Simulation summary

[r2SCAN meta-GGA] Hf4ReOs3 intermetallic (Im-3m, #229), (310)-oriented surface: surface energy = 3.27 J/m²
[r2SCAN meta-GGA] NiSi (Pmmn): spin polarisation of the current, negative for the minority spin = 0.00 %, lowest plasma frequency of any direction = 4.79 eV, highest plasma frequency of any direction = 5.40 eV, resistivity times mean free path = 13.6 10⁻¹⁶ Ω m², resistivity times mean free path, along the best axis = 11.1 10⁻¹⁶ Ω m², resistivity times mean free path, along the worst axis = 16.1 10⁻¹⁶ Ω m²